Simulation summary

[ωB97X-D3(BJ)] Ir(Me-amd)(CO)2 + O → Ir(CH3NC(CH3)NCH2)(CO)2 + OH in the gas phase, Me-amd: N,N'-dimethylacetamidinate: reaction entropy change ΔS at 298 K and a pressure of 1 bar = 8.3 J/(mol K), ΣZPE(products) − ΣZPE(reactants) = -9.8 kJ mol⁻¹
[ωB97X-D3(BJ)] the gas-phase protolysis Pt(NH2)2F4 + NH3 → Pt(NH2)3F3 + HF (remark: spin-contaminated; a species has a lower, rearranged form): reaction entropy change ΔS at 298 K and a pressure of 1 bar = -11.3 J/(mol K), ΣZPE(products) − ΣZPE(reactants) = -0.4 kJ mol⁻¹
[ωB97X-D3(BJ)] the gas-phase protolysis Ir(CH2CHCHCH2)Cp + CH3OH → Ir(CH2CHCHCH2)(CH3O) + CpH: reaction entropy change ΔS at 298 K and a pressure of 1 bar = 27.0 J/(mol K), ΣZPE(products) − ΣZPE(reactants) = -3.5 kJ mol⁻¹
[ωB97X-D3(BJ)] exchange reaction RuCl4(g) + Si2H6(g) → RuHCl3(g) + SiH3SiH2Cl(g) (remark: a ground state's spin is unsure): reaction entropy change ΔS at 298 K and a pressure of 1 bar = 25.0 J/(mol K), ΣZPE(products) − ΣZPE(reactants) = 3.4 kJ mol⁻¹
[ωB97X-D3(BJ)] reaction VOCl3(g) + SiH3N(CH3)2(g) → VO(N(CH3)2)Cl2(g) + SiH3Cl(g): reaction entropy change ΔS at 298 K and a pressure of 1 bar = -9.4 J/(mol K), ΣZPE(products) − ΣZPE(reactants) = 0.2 kJ mol⁻¹
[ωB97X-D3(BJ)] exchange reaction WH2F4(g) + SiH4(g) → WH3F3(g) + SiH3F(g): reaction entropy change ΔS at 298 K and a pressure of 1 bar = 28.0 J/(mol K), ΣZPE(products) − ΣZPE(reactants) = 0.5 kJ mol⁻¹
[ωB97X-D3(BJ)] abstraction reaction RhF6 + SiCl3 → RhF5 + SiCl3F in the gas phase: reaction entropy change ΔS at 298 K and a pressure of 1 bar = 17.2 J/(mol K), ΣZPE(products) − ΣZPE(reactants) = 1.0 kJ mol⁻¹
[ωB97X-D3(BJ)] the gas-phase insertion SiCl(CH3)3 + GeH2 → CH3Si(CH3)2GeH2Cl: reaction entropy change ΔS at 298 K and a pressure of 1 bar = -146.3 J/(mol K), ΣZPE(products) − ΣZPE(reactants) = 13.8 kJ mol⁻¹